Al3B2As5 (No. 44) | HSE06 | V/N 18.9 Å^3/atom
Zr3Ti5Co2Ag6 (I4mm) | MACE-MPA-0 (machine-learned potential) | V/N 17.3 Å^3/atom
barium zirconium tantalum oxide Ba4ZrTa3O12 (No. 166) | PBEsol | V/N 14.5 Å^3/atom
ordered Ti4Al2.5Ga0.5 (No. 71) | HSE06 | V/N 16.0 Å^3/atom
ordered Mg2.5Zn0.5Ga2 (No. 123) | PBEsol | V/N 18.4 Å^3/atom
titanium vanadium nitride TiVN2 (No. 123) | SevenNet-l3i5 (machine-learned potential) | V/N 9.3 Å^3/atom
MgBi2 intermetallic (No. 12) | PBEsol | V/N 27.9 Å^3/atom
ordered Hf0.75Zr1.25O (No. 44) | PBEsol | V/N 15.4 Å^3/atom
Co3GaAl2In intermetallic (No. 12) | r2SCAN | V/N 13.8 Å^3/atom
Ta2Nb2TiC5 (C2/m) | MACE-MPA-0 (machine-learned potential) | V/N 11.1 Å^3/atom
Sr2Ag2NiO2Se2 (I4/mmm) | PBEsol | V/N 17.4 Å^3/atom
Ti3MoRh2 intermetallic (No. 123) | PBEsol | V/N 14.7 Å^3/atom